DFT results

crystal, space group, system, functional, remark, result, experiment
TiSnSe₂Te₂, No. 12, -, DFT (PBEsol), -, density 5.999 g/cm³; mean distance to the nearest neighbour 2.666 Å; lattice constant a 13.76 Å; lattice constant b 3.660 Å; lattice constant c 7.050 Å; β of the conventional cell 115.3 °, -
AlBAs2, R3m, -2% biaxial strain in the (0001) plane, TPSS, -, volume 18.0 Å³ per atom, -
Sc₄RhIn, No. 123, -, MACE-MPA-0 (machine-learned potential), -, lowest optical phonon at the zone centre (negative if imaginary) 63.93 cm⁻¹, -
MgCdZnWO6, R3, -, HSE06 hybrid DFT, doubtful: it includes the strain energy of another functional's geometry, formation energy -1.93 eV per atom, -
ScIr₂Ga₄, No. 166, -, DFT (PBEsol), -, elastic constant C33 248.2 GPa; elastic constant C44 33.32 GPa; Poisson's ratio (Hill average) 0.373; longitudinal speed of sound in a polycrystal 4.463 km/s; transverse speed of sound in a polycrystal 2.009 km/s; elastic Debye temperature 268.6 K, -
MgCdSeS, No. 109, -, PET-MAD-S 1.6 (machine-learned potential), -, volume 20.4 Å³ per atom, -
discandium trisulfide, No. 164, -, rev-vdW-DF2, -, calculated smallest direct gap 2.209 eV, Sc2S3 (Fddd): band gap = 2.8 eV
Ba2LuAgO4, P4/mmm, on the lattice of Ba2ScAgO4, HSE06 hybrid DFT, without LO-TO splitting, highest zone-center phonon frequency 703 cm⁻¹, -
HgZnSTe, No. 24, +1.5% axial strain along [001] at fixed cross-section, r2SCAN meta-GGA, -, "energy relative to the unstrained cell 1.326 meV/atom; uniaxial stress, positive in tension 1.044 GPa", -
rutile WO2, P42/mnm, "+1% biaxial strain in the (100) plane, other dimensions held", TM, -, "density of states within about 0.2 eV of the Fermi level 0.267 states/eV per atom; energy relative to the unstrained cell 4.014 meV/atom; mean in-plane stress, positive in tension 6.189 GPa", -
Cd₂TiSe₂S₂, No. 42, -, LAK, -, volume 28.8 Å³ per atom, -
GaPS2Se2, P1, -, DFT (PBEsol), -, formation energy -0.34 eV per atom, -
TiCuAl, No. 74, -, MACE-MPA-0 (machine-learned potential), -, volume 14.7 Å³ per atom, -
Ca₃InPd₄, No. 229, -, DFT (PBEsol), -, density of states within about 0.4 eV of the Fermi level 0.388 states/eV per atom; shear modulus (Hill average) 20.18 GPa; Young's modulus (Hill average) 55.80 GPa; highest zone-centre vibration of the computed cell 239.2 cm⁻¹; energy of mixing from CaPd and InPd in the Pm-3m structure -34.53 meV/atom; Poisson's ratio (Hill average) 0.382, -
CrB-type yttrium monosilicide, No. 63, -, MACE-MPA-0 (machine-learned potential), without LO-TO splitting, highest zone-center phonon frequency 292 cm⁻¹, -
W2Al, P-3m1, -, BEEF-vdW, -, lowest optical phonon at the zone centre (negative if imaginary) 148.9 cm⁻¹, -